Computed values

Calculations on a two-dimensional crystal of WMoS$_{2}$Se$_{2}$ (Pm) (1 layer) with DFT-PBE yield an E$_{vac}$ − E$_{VBM}$ of 5.50 eV. Calculations on the (110) surface of zinc-blende GaN (11.3 Å film) with WC yield an E$_{vac}$ − E$_{VBM}$ of 5.78 eV. In the lab, GaN (P63mc) shows an ionisation energy of 7.5 eV (p-type; sum of electron affinity and band gap). With HSE06@PBE, we obtain for a two-dimensional crystal of CdSnCl$_{4}$ an E$_{vac}$ − E$_{VBM}$ of 7.45 eV. Calculations on a two-dimensional crystal of Sb$_{4}$S$_{3}$Te$_{3}$ (Cm) (2 layers) with r²SCAN+D3(BJ)-ATM (remark: doubtful) yield an E$_{vac}$ − E$_{VBM}$ of 5.91 eV. With DFT (LDA), we obtain for Te substituting for S (site 4 of 4) in a sheet of Mo3S4Se2 (1 in 12) (remark: doubtful) an E$_{vac}$ − E$_{VBM}$ of 5.94 eV. Calculations on a neutral $\mathrm{Se_{Ge}}$ center in a sheet of GeSe$_{2}$ (36-atom cell) with PBE+D3(BJ) yield an E$_{vac}$ − E$_{VBM}$ of 4.94 eV. With DFT-HSE06, we obtain for the (10$\bar{1}$0) surface of InAlO$_{3}$ (P6$_{3}$/mmc) (11.3 Å film) an E$_{vac}$ − E$_{VBM}$ of 6.60 eV. With HSE06@PBE, we obtain for the (11$\bar{2}$0) surface of Cd$_{2}$SSe (R3m) (6.3 Å film) an E$_{vac}$ − E$_{VBM}$ of 6.32 eV. Calculations on a two-dimensional crystal of CoCl$_{2}$ (P$\bar{3}$m1) (3 layers) with rev-vdW-DF2 yield an E$_{vac}$ − E$_{VBM}$ of 6.38 eV. Calculations on the (001) surface of rutile-type SiO$_{2}$ (4.0 Å film) with HSE06@PBE yield an E$_{vac}$ − E$_{VBM}$ of 8.31 eV. When SiO2 (amorphous) is measured, the ionisation energy is 9.4 eV. With DFT-r2SCAN, we obtain for the (112̄0) face of Ge₃SSeTe (#156) (9.9-Å-thick slab) an E$_{vac}$ − E$_{VBM}$ of 4.75 eV. With vdW-DF2, we obtain for the (100) surface of Sc5GaN6 (C2/m) (13.5 Å film) an E$_{vac}$ − E$_{VBM}$ of 3.64 eV. With DFT-PBEsol, we obtain for a slab cut parallel to the (110) plane of InAs (about 9 Å thick, with N for the outermost As) an E$_{vac}$ − E$_{VBM}$ of 4.84 eV. With DFT-PBE, we obtain for a slab cut parallel to the (111) plane of CaCl$_{2}$ (about 8 Å thick) an E$_{vac}$ − E$_{VBM}$ of 7.52 eV. Calculations on the (11-20) surface of In2PAs (P3m1) (8.4 Å film) with DFT-PBEsol yield an E$_{vac}$ − E$_{VBM}$ of 5.25 eV. Calculations on the (001) surface of Ge (Cmcm) (6.6 Å film, hydrogen-capped) with HSE06@PBE yield an E$_{vac}$ − E$_{VBM}$ of 4.64 eV.